Simulation summary

Crystal; Space group; Method; Volume [Å³ per atom]
MoMnAs2; Pmn2_1; DFT-r2SCAN; 16